According to HSE06+D3(BJ), monoclinic In$_{2}$BiSbS$_{2}$ in Cm, #8 (uniaxial strain ε = -3% along [010]) has a theoretical minimum direct band gap of 1.207 eV, an E(ε) − E(0) of 3.665 meV per atom and a uniaxial tensile stress (negative in compression) of -1.543 GPa.
According to r²SCAN+D3(BJ), monoclinic C$_{2}$H$_{6}$Zn in P2$_{1}$/c, #14 (at a pressure of 2 GPa) has a theoretical minimum direct band gap of 4.900 eV.
At the RS-DDH level, monoclinic CsKWO$_{2}$F$_{4}$ in Cm, #8 shows a theoretical minimum direct band gap of 6.787 eV.
According to HSE06, Sn2HfSiO6 in R3 has a theoretical minimum direct band gap of 4.212 eV.